Calculated properties

* InTiZr2 (space group P4/mmm), neutral vacant Zr site, 32-atom simulation cell: r2SCAN+SOC density of states within about 0.4 eV of the Fermi level 1.095 states/eV per atom
* TiNi2Al5 (space group I4/mmm), (100) surface, 3.9 Å film: SG4 density of states within about 0.2 eV of the Fermi level 0.835 states/eV per atom